DFT results

MgInGe (F-43m) | PET-OMAD-S (machine-learned potential) | E_f 0.0 eV per atom
GaAs (gallium arsenide) | MS2 | E_f -0.3 eV per atom [measured: formation enthalpy -74.1 kJ/mol (zincblende, 298.15 K)]
low cristobalite (silica) | PBE | E_f -2.7 eV per atom [measured: formation enthalpy -909.5 kJ/mol (α-cristobalite, 298 K)]
double perovskite MgPb2TeO6 (Fm-3m) | SevenNet-l3i5 (machine-learned potential) | E_f -1.4 eV per atom
SbNbS4 (Cmmm) | PBEsol | E_f -0.5 eV per atom
LiZn4PBi2 (P4/mmm) | MACE-MPA-0 (machine-learned potential) | E_f 0.0 eV per atom
Au2CuIn3Sn6 (P3m1) | PBEsol | E_f 0.0 eV per atom
hexagonal sodium bismuthide (P63/mmc) | PET-OMat-S (machine-learned potential) | E_f -0.4 eV per atom [measured: formation enthalpy -190.5 kJ/mol]
SnGaSbS4 (I-4m2) | PBEsol | E_f -0.3 eV per atom
Ba3Sr2Cr5O15 (Cmmm) | PBE+U | E_f -2.5 eV per atom
ScB7N8 (Cmm2) | PBE+D3(BJ) | E_f -0.9 eV per atom
TaNbP2 (Pmm2) | PBEsol | E_f -1.1 eV per atom
Zn6S5Se (P3m1) | LAK (remark: doubtful: it includes the strain energy of another functional's geometry) | E_f -1.1 eV per atom
Sn3MoSe8 (P-6m2) | LAK (remark: doubtful: it includes the strain energy of another functional's geometry) | E_f -0.1 eV per atom
Mn4In3Al2O14 (P321) | PBE+U | E_f -2.1 eV per atom
Zn7SeTe6 (R-3m) | PET-OMAD-S (machine-learned potential) | E_f -0.2 eV per atom
BaMnWSnO6 (F-43m) | PBEsol | E_f -2.0 eV per atom
PtPdCl8 (Imm2) | SCAN (remark: doubtful: it includes the strain energy of another functional's geometry) | E_f -0.5 eV per atom
LuCuNI (P3m1) | PBE (remark: doubtful: it includes the strain energy of another functional's geometry) | E_f -0.8 eV per atom
InGa3N3As (Cm) | r2SCAN (remark: doubtful: it includes the strain energy of another functional's geometry) | E_f -0.2 eV per atom
WMo3Se4Te4 (Imm2) | rVV10 | E_f -0.3 eV per atom
CaCrNbO5 (C2/c) | PBE+U | E_f -2.8 eV per atom
Pb2CaMoO6 (Fm-3m) | LDA | E_f -2.2 eV per atom
HfTiSe4 (P21/m) | PBEsol | E_f -1.1 eV per atom
SnV4Ge5 (Imm2) | vdW-DF-cx (remark: doubtful: it includes the strain energy of another functional's geometry) | E_f 0.2 eV per atom
AuInSn2 (P-6m2) | WC | E_f -0.1 eV per atom
CrMn22B3C3 (R3m) | PBE | E_f -0.2 eV per atom
In3SbTe6 (R3m) | LDA | E_f -0.2 eV per atom
Fe2CoNi (Pmmm) | PBEsol | E_f 0.0 eV per atom
Mn4ZnO8 (C2/m) | PBE | E_f -1.6 eV per atom
In2GaAlSb4 (P3m1) | PET-MAD-S 1.6 (machine-learned potential) | E_f -0.2 eV per atom
half-Heusler HfNiSi | r2SCAN | E_f -0.9 eV per atom